DFT results

r2SCAN molecular dynamics run on α-quartz SiO2(10-10) with 7.6 vicinal silanols per nm², recoil ejection of H from the surface, single trajectory, topmost H bonded to 1 surface O atom and given 7.694 eV of kinetic energy along the outward normal, 1.31 nm² supercell, T = 0 K finished: kinetic energy of the hydrogen atom's motion normal to the surface at 1.42 fs into the trajectory = 6.94 eV, kinetic energy of the hydrogen atom's motion normal to the surface at 3 fs into the trajectory = 4.49 eV, kinetic energy of the hydrogen atom's motion normal to the surface at 4.98 fs into the trajectory = 1.94 eV, kinetic energy of the hydrogen atom's motion normal to the surface at 8.35 fs into the trajectory = 0.64 eV, kinetic energy of the hydrogen atom's motion normal to the surface at 13.93 fs into the trajectory = 0.29 eV